First-principles data

- α-cristobalite SiO2(101) with 4.9 single silanols per nm², C atom (in C4H8O; bonded to 2 H and 2 C; one of 2 alike) of reacted butanal (turned into C4H9O2 (with OH from the slab, on Si)), coverage 0.61 per nm²: PBEsol ΔSCF on r²SCAN+rVV10 geometries (remark: its lab check passed, but had no case like this; other products may be lower) C 1s core ionization energy (relative to the vacuum level of the surface with no adsorbate, calibrated using one experimental peak) 290.15 eV